Calculated properties

According to HSE06, InLuSc (P4/nmm) (fixed LaScIn cell) has a density of states within about 0.2 eV of the Fermi level of 1.056 states/eV per atom.
According to PBEsol, AgSc$_5$Se$_8$ (F$\bar{4}$3m) has a Poisson's ratio (Hill average) of 0.389, a longitudinal speed of sound in a polycrystal of 4.318 km/s, a transverse speed of sound in a polycrystal of 1.838 km/s and an elastic Debye temperature of 212.9 K.
According to r²SCAN, AlGa$_3$N$_3$P (Pm) (+1.6% uniaxial strain parallel to [100]) has a calculated smallest direct gap of 0.147 eV.
According to rVV10, Ag2Ga2S3Te (P3m1) (on the lattice of In2Ga2S3Te) has a lowest optical phonon at the zone centre (negative if imaginary) of 10.94 cm⁻¹.